Simulation summary

## Hg₇Tl₅ (space group C2/m)
r²SCAN+rVV10 results
average volume per atom: 26.6 Å3/atom

## AuCdSb (space group F-43m)
r²SCAN results
average volume per atom: 24.0 Å3/atom